Calculated properties

compound	symmetry	case	functional	result
Bi2Cl7Cs9Mn2	I4/mmm	-	r²SCAN+rVV10	density 4.08 g/cc; signed distance to the hull of all other phases (positive above) 35 meV atom⁻¹; atomization energy per atom 3.13 eV atom⁻¹
Ac2BaCu2O6	I4/mmm	-	r²SCAN	ΔE_f -2.48 eV atom⁻¹
Ba4Fe3O8	I4/mmm	-	r²SCAN+U	net magnetization 0.00 μB/atom
LuGa3	P63/mmc	-	r²SCAN	density 8.77 g/cc; signed distance to the hull of all other phases (positive above) 14 meV atom⁻¹; atomization energy per atom 3.70 eV atom⁻¹; electronic density of states at the Fermi level N(E_F) 0.26 per eV per atom
K3Fe2Cl9	Cm	-	r²SCAN+U	net magnetization 0.00 μB/atom
FeO6RuSr2	P-1	double counting: following, kelvin: 600	PBEsol+DMFT at 600 K	proportion of states on the magnetic ions at that gap's poorer edge 17 %
AlNbZr	P6_3/mmc	-	r²SCAN	V/N 18.7 Å^3/atom
AgAs3Cs3Zn2	P-62m	-	r²SCAN+rVV10	density 5.19 g/cc; signed distance to the hull of all other phases (positive above) 68 meV atom⁻¹; atomization energy per atom 2.47 eV atom⁻¹; electronic density of states at the Fermi level N(E_F) 0.22 per eV per atom